First-principles data

formula; space group; system; theory; remark; result
2H-SiC; No. 186; -; DFT-LDA; doubtful: it includes the strain energy of another functional's geometry; energy relative to the R-3m phase -337.6 meV/atom
ordered In0.5Ga0.5N; No. 33; -; GGA-PBEsol; doubtful: it includes the strain energy of another functional's geometry; energy relative to the R-3m phase -305.5 meV/atom
NiAs-type TiS; -; -; GGA-PBE; doubtful: it includes the strain energy of another functional's geometry; energy relative to the R-3m phase -88.23 meV/atom
ordered Sn0.5Ge0.5; No. 186; -; AM05+SOC; doubtful: it includes the strain energy of another functional's geometry; energy relative to the R-3m phase -62.87 meV/atom
ordered Mg0.75Zn0.25O; No. 221; -; AM05; doubtful: it includes the strain energy of another functional's geometry; energy relative to the R-3m phase -5.32 meV/atom
TiZrO4; I41/a; -; rigid-ion Morse (force field); -; energy relative to the R-3m phase -278.8 meV/atom
Co1 Na1 O2; No. 59; -; LDA+U; doubtful: it includes the strain energy of another functional's geometry; energy relative to the R-3m phase 248.0 meV/atom
wurtzite GaP; P63mc; -; GGA-PBEsol; -; energy relative to the R-3m phase -119.7 meV/atom
hcp Ag; No. 194; initial structure: hcp; revTPSS; doubtful: it includes the strain energy of another functional's geometry; energy relative to the R-3m phase 2.68 meV/atom
HfSnO4; P21/c; -; LAK; doubtful: it includes the strain energy of another functional's geometry; energy relative to the R-3m phase -179.6 meV/atom
Ag1 Co1 O2; No. 186; -; GGA-PBE; -; energy relative to the R-3m phase 3.18 meV/atom
ordered PbS0.5Se0.5; No. 25; -; GGA-PBEsol; -; "energy relative to the R-3m phase 12.78 meV/atom; orientationally averaged effective hole mass (harmonic average) 0.121 m0"
GeSb2Te4; R3m; -; LDA (VWN); doubtful: it includes the strain energy of another functional's geometry; energy relative to the R-3m phase -89.97 meV/atom
C; No. 227; -; non-SCC DFTB+LJ (tight binding); doubtful: it includes the strain energy of another functional's geometry; energy relative to the R-3m phase 219.0 meV/atom
sodalite-type MgO; -; -; r²SCAN; doubtful: it includes the strain energy of another functional's geometry; energy relative to the R-3m phase 135.4 meV/atom